First-principles data

When a (111) slab of cubic Co$_2$TiGe (cobalt titanium germanide) in No. 225 (outermost layer half a layer of Ti, subsurface Co) is calculated with r²SCAN, the scalar surface stress ½ Tr f (positive if tensile) is 2.0 N/m.